[Ga(C10H12N2O8)(OH)]2- (solvent: water), distorted octahedral, singlet, ligand bound by 2 amine N and 3 carboxyl O; ligand, in any protonation state: ethylenediaminetetraacetate; ωB97M-V/SMD//B3LYP-D4 with no outer waters; Wiberg bond order, Ga–carboxyl O (minimum): 0.41; highest Ga–O(carboxyl) Wiberg bond order: 0.42; Wiberg bond index (WBI) for Ga–N(amine): 0.31; Ga-OH bond order (Wiberg): 0.65